Calculated properties

PET-OMat-S (machine-learned potential) gives Li on the W site (Li_W) in hexagonal WSi₂ (1-in-9 replacement) a ΔE_sub of 1.45 eV.
N12 gives Pd on the In site (Pd_In) in chalcopyrite CuInS₂ (1-in-8 replacement) (remark: doubtful: it includes the strain energy of another functional's geometry) a ΔE_sub of 1.78 eV.